compound	system	functional	remark	result
amorphous In-Ga-Zn oxide (In:Ga:Zn = 1:1:4)	O atom (bonded to 2 In and 2 Zn; 3.34 Å from the defect) at an O vacancy holding two H (charge 0; as two H on metals; the missing O was bonded to 1 In, 1 Ga and 2 Zn; nearest metals Ga at 1.8 Å, Zn at 2.1 Å, In at 2.4 Å, Zn at 2.6 Å and Ga at 3.3 Å)	r2SCAN	not checked against measurements; a learned potential made the glass; with the core hole its sign may differ	initial-state O 1s core-level binding energy shift relative to the O average in the defect-free film 0.10 eV; O 1s BE shift (initial state only, same atom, defective minus pristine) 0.08 eV
low-density amorphous InGaZnO4 (4.75 g/cm³)	O atom (bonded to 3 In and 1 Ga; 3.37 Å from the defect) at an O vacancy with one H 3.0 Å away (charge -1; as H on metal; the missing O was bonded to 2 In and 1 Zn; the metals nearest to the vacant site are In at 1.4 Å, In at 2.4 Å, Zn at 2.6 Å, Ga at 3.1 Å and In at 3.7 Å)	r2SCAN	not checked against measurements; a learned potential made the glass; metals trap two of the electrons, and in HSE06 such forms are almost never as stable as charge +1; without the cell's charged background, about 0.2 eV higher per unit of positive charge; with the core hole its sign may differ	initial-state O 1s core-level binding energy shift relative to the O average in the defect-free film -0.41 eV; O 1s BE shift (initial state only, same atom, defective minus pristine) -0.08 eV
a-GaZnO (Ga:Zn = 1:5)	O atom (bonded to 3 Zn; 3.16 Å from the defect) at interstitial H (charge -1; as a hydroxyl; nearest metals Ga at 2.4 Å, Zn at 2.6 Å, Zn at 2.7 Å, Zn at 2.8 Å and Zn at 2.8 Å)	r2SCAN	not checked against measurements; a learned potential made the glass; metals trap two of the electrons, and in HSE06 such forms are almost never as stable as charge +1; includes a lasting rearrangement of the glass; without the cell's charged background, about 0.2 eV higher per unit of positive charge; with the core hole its sign may differ	initial-state O 1s core-level binding energy shift relative to the O average in the defect-free film -0.26 eV; O 1s BE shift (initial state only, same atom, defective minus pristine) 0.28 eV
amorphous In-Ga-Zn-O (In:Ga:Zn = 3:2:1)	O vacancy (charge +2)	r2SCAN	not checked against measurements; a learned potential made the glass; without the cell's charged background, about 0.2 eV higher per unit of positive charge; with the core hole its sign may differ; some sites aren't minima in HSE06; some sites include a lasting rearrangement of the glass	average over 36 defect sites of the mean initial-state O 1s core-level binding-energy shift of O atoms within 4 Å of the defect, relative to the same atoms without the defect 0.16 eV; initial-state chemical shift of the O 1s binding energy (average for neighbouring O atoms up to 4 Å from the defect, relative to their own defect-free values, lower end of the range over 36 sites) -0.07 eV; initial-state chemical shift of the O 1s binding energy (average for neighbouring O atoms up to 4 Å from the defect, relative to their own defect-free values, upper end of the range over 36 sites) 0.45 eV
amorphous In-Zn oxide (In:Zn = 2:1)	O atom (bonded to 3 In and 1 Zn; 3.24 Å from the defect) at an O vacancy holding one H (charge +1; as H on metal; the missing O was bonded to 4 In; nearest metals In at 2.1 Å, In at 2.2 Å, In at 2.4 Å, In at 2.8 Å and Zn at 3.7 Å)	r2SCAN	not checked against measurements; a learned potential made the glass; the structure isn't a minimum in HSE06; without the cell's charged background, about 0.2 eV higher per unit of positive charge; with the core hole its sign may differ	initial-state O 1s core-level binding energy shift relative to the O average in the defect-free film -0.30 eV; O 1s BE shift (initial state only, same atom, defective minus pristine) 0.08 eV
amorphous In-Ga-Zn-O (In:Ga:Zn = 3:1:1)	O atom (neighbours In at 2.04 Å (which has 4 O), In at 2.05 Å (6 O), In at 2.10 Å (5 O)), defect-free, quenched sample 6	r2SCAN	not checked against measurements; a learned potential made the glass	initial-state O 1s core-level binding energy shift relative to the O average in the defect-free film 0.23 eV
amorphous In-Ga-Zn oxide (In:Ga:Zn = 1:4:1)	O atom (bonded to 2 In and 1 Ga; to 2 In, 1 Ga and 1 Zn without the defect; 3.07 Å from the defect) at an O vacancy (charge +2; the missing O was bonded to 2 Ga and 1 Zn; nearest metals Zn at 2.0 Å, Ga at 2.4 Å, Ga at 3.0 Å, Zn at 3.5 Å and In at 3.6 Å)	r2SCAN	not checked against measurements; a learned potential made the glass; without the cell's charged background, about 0.2 eV higher per unit of positive charge; with the core hole its sign may differ	initial-state O 1s core-level binding energy shift relative to the O average in the defect-free film 0.08 eV; O 1s BE shift (initial state only, same atom, defective minus pristine) -0.17 eV
a-GaZnO (Ga:Zn = 5:1)	O atom (bonded to 3 Ga; 3.09 Å from the defect) at an O vacancy (charge 0; the missing O was bonded to 3 Ga; nearest metals Ga at 1.5 Å, Ga at 1.7 Å, Ga at 2.9 Å, Ga at 3.0 Å and Zn at 3.5 Å)	r2SCAN	not checked against measurements; a learned potential made the glass; with the core hole its sign may differ	initial-state O 1s core-level binding energy shift relative to the O average in the defect-free film 0.05 eV; O 1s BE shift (initial state only, same atom, defective minus pristine) -0.06 eV
amorphous In-Ga-Zn-O (In:Ga:Zn = 2:1:3)	O atom (neighbours Ga at 1.81 Å (which has 3 O), Ga at 1.88 Å (5 O), In at 2.12 Å (5 O); 2.1 Å from the defect) at an O vacancy with one H 3.6 Å away (charge -1; as H on metal; the missing O was bonded to 1 In, 2 Ga and 1 Zn; the metals nearest to the vacant site are Ga at 1.3 Å, In at 1.7 Å, Zn at 2.7 Å, Ga at 3.1 Å and Zn at 3.3 Å)	r2SCAN	not checked against measurements; a learned potential made the glass; metals trap two of the electrons, and in HSE06 such forms are almost never as stable as charge +1; without the cell's charged background, about 0.2 eV higher per unit of positive charge; with the core hole its sign may differ	initial-state O 1s core-level binding energy shift relative to the O average in the defect-free film -0.31 eV; O 1s BE shift (initial state only, same atom, defective minus pristine) -0.59 eV
a-GaZnO (Ga:Zn = 1:1)	O atom (bonded to 1 Ga and 3 Zn; 3.46 Å from the defect) at an O vacancy holding one H (charge -1; as H on metal; the missing O was bonded to 1 Ga and 3 Zn; nearest metals Zn at 1.7 Å, Ga at 1.7 Å, Zn at 1.8 Å, Zn at 2.1 Å and Zn at 3.7 Å)	r2SCAN	not checked against measurements; a learned potential made the glass; it may ionize in a larger cell; metals trap two of the electrons; without the cell's charged background, about 0.2 eV higher per unit of positive charge; with the core hole its sign may differ	initial-state O 1s core-level binding energy shift relative to the O average in the defect-free film -0.27 eV; O 1s BE shift (initial state only, same atom, defective minus pristine) -0.34 eV
amorphous In-Ga-Zn-O (In:Ga:Zn = 2:1:1)	O atom (neighbours In at 2.05 Å (which has 5 O), In at 2.09 Å (6 O), In at 2.19 Å (6 O); 2.94 Å from the defect) at an O vacancy (charge 0; the missing O was bonded to 1 In, 2 Ga and 1 Zn; nearest metals Ga at 1.6 Å, Ga at 1.6 Å, In at 2.2 Å, Zn at 2.4 Å and In at 3.7 Å)	r2SCAN	not checked against measurements; a learned potential made the glass; with the core hole its sign may differ	initial-state O 1s core-level binding energy shift relative to the O average in the defect-free film 0.17 eV; O 1s BE shift (initial state only, same atom, defective minus pristine) 0.26 eV
amorphous In-Ga-Zn oxide (In:Ga:Zn = 4:1:1)	O atom (bonded to 2 In and 1 Ga; 2.50 Å from the defect) at an O vacancy with one H 4.1 Å away (charge -1; as H on metal; the missing O was bonded to 3 In and 1 Ga; the metals nearest to the vacant site are In at 1.6 Å, In at 1.7 Å, In at 2.5 Å, In at 3.3 Å and In at 3.4 Å)	r2SCAN	not checked against measurements; a learned potential made the glass; it may ionize in a larger cell; metals trap two of the electrons, and in HSE06 such forms are almost never as stable as charge +1; without the cell's charged background, about 0.2 eV higher per unit of positive charge; with the core hole its sign may differ	initial-state O 1s core-level binding energy shift relative to the O average in the defect-free film -0.29 eV; O 1s BE shift (initial state only, same atom, defective minus pristine) -0.18 eV
amorphous In-Ga-Zn oxide (In:Ga:Zn = 3:1:2)	O atom (bonded to 2 In and 2 Zn; 3.67 Å from the defect) at interstitial H (charge -1; as a hydroxyl; nearest metals Zn at 2.6 Å, In at 2.8 Å, Ga at 2.8 Å, In at 2.8 Å and Zn at 2.9 Å)	r2SCAN	not checked against measurements; a learned potential made the glass; it may ionize in a larger cell; metals trap two of the electrons, and in HSE06 such forms are almost never as stable as charge +1; without the cell's charged background, about 0.2 eV higher per unit of positive charge; with the core hole its sign may differ	initial-state O 1s core-level binding energy shift relative to the O average in the defect-free film 0.24 eV; O 1s BE shift (initial state only, same atom, defective minus pristine) -0.17 eV
a-InGaO (In:Ga = 2:1)	O atom (bonded to 3 In and 1 Ga; 2.78 Å from the defect) at an O vacancy (charge +2; the missing O was bonded to 2 In and 1 Ga; nearest metals Ga at 2.0 Å, In at 2.3 Å, In at 2.6 Å, Ga at 2.9 Å and Ga at 3.7 Å)	r2SCAN	not checked against measurements; a learned potential made the glass; without the cell's charged background, about 0.2 eV higher per unit of positive charge; with the core hole its sign may differ	initial-state O 1s core-level binding energy shift relative to the O average in the defect-free film 0.83 eV; O 1s BE shift (initial state only, same atom, defective minus pristine) 0.36 eV
amorphous In-Ga-Zn-O (In:Ga:Zn = 1:3:6)	O atom (bonded to 2 Ga and 2 Zn; 3.55 Å from the defect) at interstitial H (charge -1; as a hydroxyl; nearest metals Ga at 2.3 Å, Zn at 2.3 Å, Zn at 2.6 Å, Zn at 2.7 Å and Zn at 2.8 Å)	r2SCAN	not checked against measurements; a learned potential made the glass; metals trap two of the electrons, and in HSE06 such forms are almost never as stable as charge +1; without the cell's charged background, about 0.2 eV higher per unit of positive charge; with the core hole its sign may differ	initial-state O 1s core-level binding energy shift relative to the O average in the defect-free film 0.03 eV; O 1s BE shift (initial state only, same atom, defective minus pristine) 0.08 eV
a-InGaO (In:Ga = 3:1)	O atom (bonded to 2 In and 1 Ga; 3.99 Å from the defect) at interstitial H (charge +1; as a hydroxyl; nearest metals In at 2.4 Å, In at 2.4 Å, In at 2.8 Å, In at 2.9 Å and In at 2.9 Å)	r2SCAN	not checked against measurements; a learned potential made the glass; without the cell's charged background, about 0.2 eV higher per unit of positive charge; with the core hole its sign may differ	initial-state O 1s core-level binding energy shift relative to the O average in the defect-free film -0.30 eV; O 1s BE shift (initial state only, same atom, defective minus pristine) 0.34 eV
a-InGaO (In:Ga = 1:1)	O atom (bonded to 1 In and 2 Ga; 3.19 Å from the defect) at an O vacancy holding two H (charge +2; as one H on metal and a hydroxyl; the missing O was bonded to 2 In and 2 Ga; nearest metals Ga at 2.0 Å, In at 2.3 Å, Ga at 2.3 Å, In at 3.0 Å and In at 3.3 Å)	r2SCAN	not checked against measurements; a learned potential made the glass; without the cell's charged background, about 0.2 eV higher per unit of positive charge; with the core hole its sign may differ	initial-state O 1s core-level binding energy shift relative to the O average in the defect-free film 0.57 eV; O 1s BE shift (initial state only, same atom, defective minus pristine) 0.49 eV
amorphous In-Ga-Zn-O (In:Ga:Zn = 2:1:2)	O atom (bonded to 1 In, 1 Ga and 2 Zn; 3.17 Å from the defect) at an O vacancy with one H 2.3 Å away (charge -1; as H on metal; the missing O was bonded to 2 In and 1 Zn; the metals nearest to the vacant site are In at 1.6 Å, In at 1.8 Å, Zn at 2.3 Å, Zn at 2.8 Å and Zn at 3.3 Å)	r2SCAN	not checked against measurements; a learned potential made the glass; metals trap two of the electrons, and in HSE06 such forms are almost never as stable as charge +1; without the cell's charged background, about 0.2 eV higher per unit of positive charge; with the core hole its sign may differ	initial-state O 1s core-level binding energy shift relative to the O average in the defect-free film 0.69 eV; O 1s BE shift (initial state only, same atom, defective minus pristine) 0.20 eV
amorphous In2O3	O atom (bonded to 4 In; 2.52 Å from the defect) at an O vacancy holding one H (charge -1; as H on metal; the missing O was bonded to 4 In; nearest metals In at 1.9 Å, In at 2.2 Å, In at 2.4 Å, In at 2.4 Å and In at 3.4 Å)	r2SCAN	not checked against measurements; a learned potential made the glass; it may ionize in a larger cell; metals trap two of the electrons, and in HSE06 such forms are almost never as stable as charge +1; includes a lasting rearrangement of the glass; without the cell's charged background, about 0.2 eV higher per unit of positive charge; with the core hole its sign may differ	initial-state O 1s core-level binding energy shift relative to the O average in the defect-free film -0.32 eV; O 1s BE shift (initial state only, same atom, defective minus pristine) 0.19 eV
a-GaZnO (Ga:Zn = 2:1)	O atom (bonded to 2 Ga and 1 Zn; 3.17 Å from the defect) at interstitial H (charge -1; as H on metal; nearest metals Ga at 1.6 Å, Zn at 1.9 Å, Ga at 3.0 Å, Ga at 3.3 Å and Ga at 3.6 Å)	r2SCAN	not checked against measurements; a learned potential made the glass; usually not the lowest form at this charge; includes a lasting rearrangement of the glass; without the cell's charged background, about 0.2 eV higher per unit of positive charge; with the core hole its sign may differ	initial-state O 1s core-level binding energy shift relative to the O average in the defect-free film 0.21 eV; O 1s BE shift (initial state only, same atom, defective minus pristine) 0.10 eV
a-GaZnO (Ga:Zn = 1:2)	O atom (bonded to 2 Ga and 1 Zn; 2.71 Å from the defect) at an O vacancy holding two H (charge +2; as one H on metal and a hydroxyl; the missing O was bonded to 1 Ga and 3 Zn; nearest metals Ga at 1.7 Å, Zn at 2.1 Å, Zn at 2.3 Å, Zn at 2.9 Å and Ga at 3.4 Å)	r2SCAN	not checked against measurements; a learned potential made the glass; without the cell's charged background, about 0.2 eV higher per unit of positive charge; with the core hole its sign may differ	initial-state O 1s core-level binding energy shift relative to the O average in the defect-free film 0.74 eV; O 1s BE shift (initial state only, same atom, defective minus pristine) 0.48 eV
a-InZnO (In:Zn = 5:1)	O atom (bonded to 2 In and 2 Zn; 3.19 Å from the defect) at an O vacancy (charge 0; the missing O was bonded to 2 In and 1 Zn; nearest metals Zn at 1.7 Å, In at 2.1 Å, In at 2.5 Å, Zn at 2.7 Å and In at 3.0 Å)	r2SCAN	not checked against measurements; a learned potential made the glass; it may ionize in a larger cell; with the core hole its sign may differ	initial-state O 1s core-level binding energy shift relative to the O average in the defect-free film 0.11 eV; O 1s BE shift (initial state only, same atom, defective minus pristine) 0.37 eV
non-crystalline Ga2O3	O vacancy holding two H (charge 0)	r2SCAN	not checked against measurements; a learned potential made the glass; with the core hole its sign may differ	average over 8 defect sites of the mean initial-state O 1s core-level binding-energy shift of O atoms within 4 Å of the defect, relative to the same atoms without the defect 0.02 eV; initial-state chemical shift of the O 1s binding energy (average for neighbouring O atoms up to 4 Å from the defect, relative to their own defect-free values, lower end of the range over 8 sites) -0.01 eV; initial-state chemical shift of the O 1s binding energy (average for neighbouring O atoms up to 4 Å from the defect, relative to their own defect-free values, upper end of the range over 8 sites) 0.06 eV; spread (1σ) of the initial-state O 1s BE shift among 8 sites, each the average over O atoms within 4 Å of the defect, relative to the same atoms in the defect-free structure 0.03 eV
a-InZnO (In:Zn = 1:3)	O atom (bonded to 2 In and 2 Zn; 3.16 Å from the defect) at an O vacancy holding one H (charge +1; as H on metal; the missing O was bonded to 1 In and 3 Zn; nearest metals Zn at 1.7 Å, Zn at 2.2 Å, In at 2.2 Å, Zn at 2.5 Å and Zn at 3.2 Å)	r2SCAN	not checked against measurements; a learned potential made the glass; without the cell's charged background, about 0.2 eV higher per unit of positive charge; with the core hole its sign may differ	initial-state O 1s core-level binding energy shift relative to the O average in the defect-free film 0.19 eV; O 1s BE shift (initial state only, same atom, defective minus pristine) 0.15 eV
a-InGaO (In:Ga = 1:2)	O atom (bonded to 1 In and 3 Ga; 2.74 Å from the defect) at an O vacancy holding one H (charge +1; as H on metal; the missing O was bonded to 2 In and 1 Ga; nearest metals Ga at 1.9 Å, In at 2.7 Å, Ga at 3.0 Å, Ga at 3.2 Å and In at 3.2 Å)	r2SCAN	not checked against measurements; a learned potential made the glass; without the cell's charged background, about 0.2 eV higher per unit of positive charge; with the core hole its sign may differ	initial-state O 1s core-level binding energy shift relative to the O average in the defect-free film 0.60 eV; O 1s BE shift (initial state only, same atom, defective minus pristine) -0.11 eV
a-InZnO (In:Zn = 1:5)	O atom (bonded to 3 Zn; to 4 Zn without the defect; 1.61 Å from the defect) at interstitial H (charge +1; as a hydroxyl; nearest metals Zn at 2.3 Å, Zn at 2.4 Å, Zn at 2.6 Å, Zn at 2.7 Å and Zn at 2.8 Å)	r2SCAN	not checked against measurements; a learned potential made the glass; includes a lasting rearrangement of the glass; without the cell's charged background, about 0.2 eV higher per unit of positive charge; with the core hole its sign may differ	initial-state O 1s core-level binding energy shift relative to the O average in the defect-free film -0.34 eV; O 1s BE shift (initial state only, same atom, defective minus pristine) -0.16 eV
amorphous In-Ga-Zn oxide (In:Ga:Zn = 2:3:1)	O atom (bonded to 1 In and 2 Zn; 3.30 Å from the defect) at an O vacancy (charge 0; the missing O was bonded to 1 In, 1 Ga and 2 Zn; nearest metals Ga at 1.3 Å, Zn at 1.8 Å, Zn at 1.9 Å, In at 2.4 Å and In at 3.3 Å)	r2SCAN	not checked against measurements; a learned potential made the glass; with the core hole its sign may differ	initial-state O 1s core-level binding energy shift relative to the O average in the defect-free film -0.28 eV; O 1s BE shift (initial state only, same atom, defective minus pristine) 0.03 eV
a-InZnO (In:Zn = 1:1)	O atom (bonded to 1 In and 2 Zn; 3.04 Å from the defect) at an O vacancy (charge +2; the missing O was bonded to 1 In and 2 Zn; nearest metals Zn at 2.0 Å, Zn at 2.1 Å, In at 2.2 Å, Zn at 3.4 Å and Zn at 3.6 Å)	r2SCAN	not checked against measurements; a learned potential made the glass; without the cell's charged background, about 0.2 eV higher per unit of positive charge; with the core hole its sign may differ	initial-state O 1s core-level binding energy shift relative to the O average in the defect-free film 0.15 eV; O 1s BE shift (initial state only, same atom, defective minus pristine) 0.19 eV
amorphous In-Ga oxide (In:Ga = 1:5)	O atom (bonded to 1 In and 2 Ga; 1.81 Å from the defect) at an O vacancy holding two H (charge +2; as one H on metal and a hydroxyl; the missing O was bonded to 1 In and 2 Ga; nearest metals Ga at 1.8 Å, Ga at 1.9 Å, In at 2.3 Å, Ga at 3.1 Å and Ga at 3.3 Å)	r2SCAN	not checked against measurements; a learned potential made the glass; without the cell's charged background, about 0.2 eV higher per unit of positive charge; with the core hole its sign may differ	initial-state O 1s core-level binding energy shift relative to the O average in the defect-free film 0.47 eV; O 1s BE shift (initial state only, same atom, defective minus pristine) 0.16 eV